With r2SCAN, we obtain for CaSc2Ga3 (space group P4/mmm) a ⟨ε2^inter⟩ (800–2500 nm) of 35.

Calculations on C3 N3 O1 Sc8 (space group R3̄m, No. 166) with r2SCAN yield a ⟨ε2^inter⟩ (800–2500 nm) of 14.

With r2SCAN, we obtain for intermetallic Sr₃Sn₄ (space group Immm, No. 71) a ⟨ε2^inter⟩ (800–2500 nm) of 13.

Calculations on 2H-NbSe₂ (space group P6₃/mmc, No. 194) with r2SCAN+rVV10 yield a ⟨ε2^inter⟩ (800–2500 nm) of 3.9.

With r2SCAN, we obtain for intermetallic PrZn₁₁ (space group I4₁/amd, No. 141) a ⟨ε2^inter⟩ (800–2500 nm) of 45.

With r2SCAN, we obtain for intermetallic ZrCoAl₅ (space group P4/mmm, No. 123) a ⟨ε2^inter⟩ (800–2500 nm) of 19.

With r2SCAN, we obtain for intermetallic Fe₄Ir (space group I4/m, No. 87) a ⟨ε2^inter⟩ (800–2500 nm) of 42.

Calculations on Ge1 N1 Pt1 Sr2 (space group P2₁/m, No. 11) with r2SCAN yield a ⟨ε2^inter⟩ (800–2500 nm) of 15.